Computed values

cubic perovskite MnRbF3, biaxial ε∥ = -1%, (001) plane
functional: AM05
magnetization M: 0.0 μB per atom

Cu5FeO4 (copper iron oxide) (space group No. 41)
functional: PBE+U
magnetization M: 0.0 μB per atom

Fe-Pt-Pd compound FePtPd2 (space group No. 225), P = 2 GPa
functional: PBEsol
magnetization M: 1.0 μB per atom

Mo-Fe-Ni compound MoFeNi (space group No. 156)
functional: PBEsol
remark: doubtful
magnetization M: 0.8 μB per atom

CeTi2Ga2Sb (cerium titanium gallium antimonide) (space group No. 99), P = 0.5 GPa
functional: PBE
magnetization M: 0.2 μB per atom

VO2 (vanadium oxide) (space group No. 87)
functional: PBE
magnetization M: 0.3 μB per atom

AgCrP2Se6, sheet
functional: r2SCAN
magnetization M: 0.3 μB per atom

1T-CrS2, -1.2% strain applied along the [1-100] axis
functional: rev-vdW-DF2
magnetization M: 0.7 μB per atom

CaCu5-type Ni5La
functional: WC
magnetization M: 0.2 μB per atom

Mn-Fe-Pt-Ni compound MnFePtNi (space group No. 47)
functional: r2SCAN+rVV10
magnetization M: 2.0 μB per atom

Ta-Nb-Co compound TaNbCo4 (space group No. 216), uniaxial [001] strain of +2%, laterally clamped
functional: PBE
magnetization M: 0.2 μB per atom

LaBiFe2O6 (space group R32), -2.4% biaxial strain in the (0001) plane, other dimensions held
functional: PBEsol
magnetization M: 0.5 μB per atom